{"compound": "bixbyite Y2O3", "system": "pair made of a Ge substitutional on Y and a Si substitutional on Y, charge +1, spin 1/2, on the Y site with 6 O at a mean 2.28 Å and the Y site with 6 O at a mean 2.28 Å, about C1 symmetry, nucleus: Y with 6 O at 2.25 to 2.37 Å, 3.79 Å from the atom with the most spin", "method": "DD-PBE0 on HSE06 geometries", "remark": "this charge is never the stable one; the isotropic part lacks core polarization", "isotropic part of the ⁸⁹Y hyperfine tensor [MHz]": -6.98, "Y-89 axial HFCC b (A∥ = a_iso + 2b) [MHz]": -0.79}